First-principles data

Calculations on O-deficient site (V_O) with added Se close to the a-Al2O3/a-InGaZnO4 interface (0.2 Å deep in a-InGaZnO4, measured from interface 1) with DFT-HSE06 (remark: one site in one model; this method missed its lab check) yield an A_iso(77Se) of the atom with the highest spin population, q = +1 of 635.7 MHz.